Computed values

Calculations on an ordered substitutional alloy with Sc occupying 1/6 of the Al sites in Al1 N1 in P6_3mc (hexagonal wurtzite, P31m-symmetric Al5ScN6 cell with no net charge, stretched along [0001], free of lateral and shear stress) with r2SCAN yield a relative change in volume ΔV/V_0 under 1% tensile strain of 0.5 %, a relative change in volume ΔV/V_0 under 2.5% tensile strain of 1.4 %, a relative change in volume ΔV/V_0 under 5% tensile strain of 2.8 %, a relative change in volume ΔV/V_0 under 7.5% tensile strain of 4.4 %, a relative change in volume ΔV/V_0 under 10% tensile strain of 6.2 % and a relative change in volume ΔV/V_0 under 12.5% tensile strain of 8.0 %.